Task: estimate the r2SCAN+rVV10 result for a free-standing (101) film of 16 cation layers cut from polar orthorhombic (Pca21) Hf0.5Zr0.5O2 (polar axis c, Hf and Zr in alternate planes, bare) (remark: not checked against measurements; it may have no barrier to the lower form; only metastable).
Answer: mean cation Bader charge in cation layer 13 (counted from the polarization's positive face) 2.67 e, mean cation Bader charge in cation layer 14 (counted from the polarization's positive face) 2.68 e, mean cation Bader charge in cation layer 15 (counted from the polarization's positive face) 2.66 e and mean cation Bader charge in cation layer 16 (counted from the polarization's positive face) 2.59 e